Calculated properties

Compound  Symmetry  System  Functional  Result
Mg2ZnGeO4  C2/m  -  r²SCAN  hole eff. mass (directional harmonic avg.) 1.630 m0; median of the energy distribution of optical transitions 6.954 eV
LiBaOH  P4/nmm  -  LDA  hole eff. mass (directional harmonic avg.) 0.919 m0
tin telluride (Sn2Te3)  R-3m  -1.5% biaxial strain in the (0001) plane  rVV10  N(E) within ~0.2 eV of EF 0.507 states/eV per atom; energy relative to the unstrained structure 1.898 meV/atom; average in-plane stress (tensile positive) -0.652 GPa
beryllium cadmium sulfide (BeCd3S4)  I-42m  +1% uniaxial strain along [110]  rSCAN  calculated direct gap Eg,dir 2.053 eV
ordered Ge0.9Sn0.1  I-4  -  GGA-PBEsol  E_f 0.0 eV atom⁻¹
Y-Au-Zn-Al compound Y3AuZn2Al3  P-62m  -  SevenNet-l3i5 (machine-learned potential)  E_f -0.6 eV atom⁻¹
ScInO3  Pmn21  on the lattice of YScO3  HSE  mean nearest-neighbor separation 2.155 Å; average first-shell bond length around the In site 2.338 Å
tetragonal CaTiO3  -  +1.6% uniaxial strain along [100]  rigid-ion Morse (force field)  energy relative to the unstrained structure 2.132 meV/atom; uniaxial stress (+ tensile, − compressive) 3.756 GPa
Mg-Sc-Co compound MgSc4Co5  P4/mmm  -  r²SCAN  calculated band gap Eg 0.0 eV
Ba2SrScTi2O9  P-3m1  -  r²SCAN  E_f -3.3 eV atom⁻¹
Pb3GeS3Se  R3m  -  GGA-PBEsol  average volume per atom 25 Å³ per atom
In5N3P2  R3m  -  vdW-DF  N(E) within ~0.2 eV of EF 0.074 states/eV per atom